Simulation summary

r²SCAN+D4 run on AlGeTe3 (P-31m) finished: bulk modulus B = 27 GPa
QSGW run on Sr3(BO3)P (P63/mmc) finished: theoretical band gap = 4.1 eV
r2SCAN run on BiGa15Te8Se32(110) surface (I-4) finished: E_surf = 0.2 J/m²
r2SCAN run on HfAu2(001) surface (I4/mmm) finished: work function = 5.3 eV
r2SCAN run on YZr15N16 (Im-3m), no spin finished: theoretical band gap = 0.0 eV
r2SCAN run on YRh2Ge2(105) surface (I4/mmm) finished: work function = 4.0 eV
BEEF-vdW, on RPBE's structures run on CrNi2B4 (Immm), (001) surface finished: energy of adsorption E_ad of hydrogen at the BEEF-vdW level = -0.01 eV
r²SCAN+rVV10 run on Rh2VTe2 (Pnma) finished: sliding energy barrier = 2.54 meV/Å^2, interlayer slip barrier (harder-to-shear interface if there are two) = 2.54 meV/Å^2
r2SCAN run on Zr3Pb (I-4) finished: heat of formation = -0.2 eV per atom
r2SCAN run on Hf2Ti3Si4 (P21/c), Br interstitial (Br_i) finished: change in total magnetic moment of the cell on adding one Br atom = 0.00 μB
r2SCAN run on SmMgPd (P-62m) finished: volume = 22 Å^3/atom
r2SCAN run on Nd2Rh4In3 (C2/m), (110) surface (remark: perhaps lowered by a distortion) finished: E_surf = 1.0 J/m²
HSE06+D3 run on SrAu2SnSe4 (I222) finished: theoretical band gap = 1.2 eV
r2SCAN run on LaPd2Ga (Pnma) finished: theoretical density = 8.81 g cm⁻³, decomposition energy ΔE_d (compound minus competing phases) = -23 meV per atom, E_coh = 4.64 eV per atom, density of states at the Fermi energy = 0.46 per eV per atom
r2SCAN run on Hf2AlC MAX phase(10-11) surface (P63/mmc) finished: E_surf = 2.2 J/m²
HSE06 run on kawazulite (Bi2Te2Se) finished: theoretical band gap = 0.5 eV; vs expt.: band gap = 0.3 eV (n-type)
r²SCAN+rVV10 run on VSi7As8S8 (P1) (remark: the magnetic order is undecided) finished: magnetic moment per atom = 0.0 μB per atom
r2SCAN run on stannite-type CFTSe(001) surface (remark: may be polar) finished: E_surf = 0.8 J/m²
r²SCAN, against HSE06's band edges run on Ag6SiO4(SO4) (I41/amd), Cl interstitial (Cl_i) finished: defect acceptor level above the valence band edge = 0.71 eV, ionization energy of the deepest defect level, measured from the nearer band edge = 0.20 eV
HSE06+D3 run on GaSb15Br48 (Cm) finished: magnetic moment per atom = 0.0 μB per atom
r²SCAN+rVV10 run on BiIn2Te3 (Immm), Cl interstitial (Cl_i) (remark: with the framework broken) finished: single-atom chlorine binding energy in the host = -0.02 eV
r²SCANh run on Zn8Ta7O24(PO4) (Cm) finished: theoretical band gap = 5.1 eV
HSEsol run on CsNdO2 (P63/mmc) finished: theoretical density = 6.57 g cm⁻³, decomposition energy ΔE_d (compound minus competing phases) = -70 meV per atom; vs expt.: CsNdO2 (β-RbScO2 type, P-6m2): density = 6.28 g/cm³ (powder)
r2SCAN run on Ti3N2 (R-3c), (11-23) surface (remark: on (11−23), O next to Ti, H to N) finished: adsorption energy ΔE_ads of H2O dissociated into neighboring fragments, calculated with r2SCAN = -2.77 eV